| Compound | System | Functional | Remark | Result |
|---|---|---|---|---|
| baddeleyite (ZrO2) | hafnium substitutional on zirconium adjacent to a magnesium substitutional on zirconium (Hf_Zr–Mg_Zr), charge -2, atom: Mg with 7 O at 2.02 to 2.52 Å, part of the defect | HSE06 ΔSCF on r²SCAN geometries | such values missed their lab check, which had only other elements; the frozen core may make Mg's shifts 10 to 20% too large | Mg 2p core-level binding energy shift relative to substitutional Mg on the Zr site in charge state -2 0.02 eV |
| 4H-SiC | fluorine substitutional on carbon adjacent to a magnesium substitutional on silicon (F_C–Mg_Si), 4H polytype, charge -1, on the C site with 4 Si at 1.89 Å and the Si site with 4 C at 1.89 to 1.90 Å, atom: Mg with 1 F at 1.90 Å and 3 C at 2.06 Å, part of the defect | r²SCAN ΔSCF | such values missed their lab check, which had only other elements; the frozen core may make Mg's shifts 10 to 20% too large | Mg 2p core-level binding energy shift relative to substitutional Mg on the Si site in charge state -2 1.17 eV; initial-state term of ΔEB(Mg 2p) (reference: Mg on the Si site, defect charge -2) 1.04 eV; final-state contribution to the Mg 2p core-level shift relative to Mg on the Si site in charge state -2 0.13 eV |